* Cu in Fm-3m, No. 225, Mo-F complex formed by replacing two Cu atoms with one Mo and one F, 108-site supercell, 4.58 Å apart, on lattice sites 4.37 Å apart, sharing no host neighbours: r2SCAN meta-GGA relaxation volume change ΔV_rel on pairing -0.2 Å³, maximum host-atom displacement 0.06 Å, QTAIM atomic charge q(Mo) 0.55 e, shortest Mo-Cu interatomic distance 2.56 Å, off-centre shift of molybdenum relative to its lattice site 0.01 Å, QTAIM atomic charge q(F) -0.75 e